alpha-zinc orthovanadate, W substitutional on Zn (site 2 of 2), 1 of 6 replaced by r2SCAN meta-GGA (remark: doubtful) -> largest on-site spin moment 0.882 μ_B
rubidium tetrachlorochromate(II) in I4/mmm, no. 139, (100) facet, film thickness 5.0 Å by PBEsol+SOC -> largest on-site spin moment 3.624 μ_B, largest magnitude of the atomic orbital moment μ<sub>L</sub> 0.038 μ_B
BaLa<sub>2</sub>RuO<sub>6</sub> in R-3, no. 148 by r2SCAN meta-GGA -> largest on-site spin moment 1.357 μ_B
Na<sub>2</sub>TaVSe<sub>4</sub> in P-6m2, no. 187, (11-20) facet, film thickness 8.6 Å by HSE06 hybrid DFT -> largest on-site spin moment 2.091 μ_B